- monoclinic Zn3AsBrCl2 in No. 6: GGA-PBEsol formation energy from the elements -0.74 eV per atom
- Ba2AuCuAs2 in Amm2: HSE06 average volume per atom 26.5 Å^3/atom
- hexagonal HfTi2B6 in No. 191: r²SCAN calculated energy band gap 0.00 eV
- monoclinic Ba2MgIn3 in No. 8, at 1 GPa: r²SCAN maximum first-shell Ba–neighbour separation r_max 4.397 Å, volume strain εV -2.954 %
- YCu2Al3 in P6/mmm, +1.5% shear strain between [0001] and [11-20]: r²SCAN (remark: without LO-TO splitting) maximum zone-center phonon frequency (no LO-TO splitting) 472 1/cm
- orthorhombic Hg5SSe3Te in No. 44: Stillinger-Weber (force field) lowest optical-branch frequency at the BZ center (negative for an imaginary mode) 33.74 1/cm
- monoclinic YLuTa2O8 in No. 5: HSE06 calculated energy band gap 5.74 eV
- cubic Cs2NaCdF6 in No. 225, +2.4% biaxial strain in the (001) plane: GGA-PBEsol average volume per atom 18.2 Å^3/atom